{"compound": "Y4PdAl", "space_group": "F-43m", "method": "DFT-r2SCAN", "phonon energy at which the cumulative resistivity at 77 K reaches 50% of its total [meV]": 10}
{"compound": "Y3BiO6", "space_group": "Cmc21", "system": "electron transport", "method": "HSE06 + SOC", "Seebeck coefficient (1e+18 cm⁻³ doping, 300 K) [μV K⁻¹]": -496, "Seebeck coefficient (1e+19 cm⁻³ doping, 300 K) [μV K⁻¹]": -302, "Seebeck coefficient (1e+20 cm⁻³ doping, 300 K) [μV K⁻¹]": -129, "Seebeck coefficient (1e+21 cm⁻³ doping, 300 K) [μV K⁻¹]": -35}
{"compound": "Sr2PrSbO6", "space_group": "P21/c", "system": "600 K", "method": "DFT-r2SCAN", "phonon frequency below which 50% of the heat is carried [cm⁻¹]": 56, "phonon frequency below which 90% of the heat is carried [cm⁻¹]": 267}
{"compound": "FeCo2Ge2", "space_group": "Pmma", "method": "DFT-PBEsol", "ρ_a(300 K) [μΩ-cm]": 67, "ρ (I ∥ b) at 300 K [μΩ-cm]": 13, "resistivity ρ_c at T = 300 K [μΩ-cm]": 90}